| crystal | system | method | remark | result |
|---|---|---|---|---|
| Sc_Ru in RuAl(110) (Al/Ru-terminated, site depth 4.2 Å) | - | rev-vdW-DF2 | this method missed its lab check on pure metals | substitution energy (Sc taken from solid Sc, Ru returned to solid Ru) 0.27 eV |
| fluorinated m-ZrO₂(1̄11) with 18.0 F/nm² | ligand transfer F* + TiCl4 → Cl* + TiFCl3, which hands Cl to a top Zr atom (originally bonded to 5 F and 3 O; already with 2 Cl in place of as many F), 1.33 nm² surface cell | RPBE//r2SCAN+rVV10 | r2SCAN+rVV10 missed its lab check on barriers; a lower path may exist; other bonds change too; the ligand ends on another atom; the saddle covers only part of the step; the starting surface has a lower form; the surface is metastable, as it has a lower form | overall barrier (largest rise from any state to a later one, desorption included) 1.38 eV |